Calculations on the reaction Rh(acac)(cod)* + O* → Rh(CH3C(O)CHC(CH2)O)(cod)* + OH* on Rh(211) precovered with 7.9 O per nm² (1.78 nm² cell, acac: acetylacetonate, cod: 1,5-cyclooctadiene) with optB88-vdW//rev-vdW-DF2 (remark: the same calculation in rev-vdW-DF2 missed its lab check on clean surfaces' barriers; the surface itself rearranges; the layer rearranges into a higher form than its reference, and a lower one may exist; the barrier may be too high, as the path starts above the reactants' lowest state) yield an activation barrier from reactants adsorbed at infinite separation of 2.01 eV.
Calculations on a Hf atom (bonded to 6 O at 1.99 to 2.23 Å; 5.5 Å from the defect's centre; 1.0 Å into the amorphous HfO2 from the interface) at a Ga vacancy with added 2 H (charge -1; 4.0 Å into the amorphous InGaZnO4 from the interface) in a stack of a-HfO<sub>2</sub>/a-InGaZnO<sub>4</sub> stack with HSE06 ΔSCF (remark: atoms' shifts narrowly missed their lab check; one small model of the interface; includes a wider rearrangement of the stack; the passivant doesn't stay bonded at the defect; the frozen core made Hf's shifts 21% too large in test molecules) yield a ΔBE(Hf 4f) vs. the interior mean of defect-free amorphous HfO<sub>2</sub> of -0.31 eV.